First-principles data

Q: What does rev-vdW-DF2//r²SCAN+rVV10 give for the reaction HfCl4 → HfCl3* + Cl* at a full inhibitor layer of benzoic acid (bound by PhCOOH + OH* → C7H5O2* + H2O; 5.0 per nm²) on amorphous HfO2 with 6.7 OH per nm² (1.19 nm² cell) (remark: not checked against measurements; one patch of a glass that a learned potential made)?
A: The reaction energy with the products still adsorbed, referenced to the separated reactants is 2.39 eV.